- cubic Ca$_6$GeO$_8$ (Fm$\bar{3}$m), on the lattice of Sr6GeO8: DFT-HSE06 calculated band-gap energy 3.5 eV
- hexagonal SrSiTeO$_6$ (P$\bar{6}$c2), on the lattice of BaSiTeO6: DFT-HSE06 calculated band-gap energy 5.1 eV
- tetragonal MgFePt$_2$ (P4/mmm): DFT-PBEsol calculated band-gap energy 0.0 eV
- orthorhombic ordered Si$_{0.5}$Ge$_{0.25}$Sn$_{0.25}$ (Fmm2): ωB97X calculated band-gap energy 4.3 eV
- InGeSb (P3m1): PBEsol+D3(BJ) calculated band-gap energy 0.0 eV
- tetragonal ordered Mg$_{0.5}$Cd$_{0.5}$Se$_{0.5}$S$_{0.5}$ (I4$_1$md): DFT-HSE06 calculated band-gap energy 1.4 eV
- orthorhombic PbHgS$_2$ (Amm2), on the lattice of PbSnS2: r2SCAN+rVV10+SOC calculated band-gap energy 0.0 eV
- 3R-InSe: HSE06+D3(BJ) calculated band-gap energy 1.1 eV [observed: band gap 1.25 eV (γ, single crystal, 298 K, PL peak energy, exfoliated multilayer flake about 20 nm thick, photoluminescence)]
- MgInZn2 (Cmmm): DFT-HSE06 calculated band-gap energy 0.0 eV
- tetragonal Ag$_2$TeI$_4$ (I4/m), +0.8% biaxial strain in the (100) plane: SOGGA11-X calculated band-gap energy 4.0 eV
- orthorhombic RuAl$_3$ (Pmmn): OFR2 calculated band-gap energy 0.0 eV
- orthorhombic LuIn$_2$Ga$_2$N$_5$ (Imm2): DFT (LDA) calculated band-gap energy 0.6 eV
- hexagonal Ti$_6$InSn (P$\bar{6}$m2), on the lattice of Ti6InGe: DFT-PBEsol calculated band-gap energy 0.0 eV
- trigonal KTlS (P3m1): DFT-HSE06 calculated band-gap energy 2.2 eV
- hexagonal Nb$_4$AuSiC$_2$ (P$\bar{6}$m2): vdW-DF3-opt2 calculated band-gap energy 0.0 eV
- SrCaGa2 (Amm2): MS2 calculated band-gap energy 0.0 eV